DFT results

Within HSE06 ΔSCF on r2SCAN geometries, a pair made of a substitutional Al impurity at the Y site and interstitial O in C-type yttrium sesquioxide (charge +2, on the Y site with 6 O at 2.25 to 2.33 Å, atom: Al with 5 O at 1.83 to 1.95 Å, part of the defect) (remark: such values missed their lab check, which had only other elements) is found to have an Al 2p core-level binding energy shift relative to substitutional Al on the Y site in charge state 0 of 0.89 eV.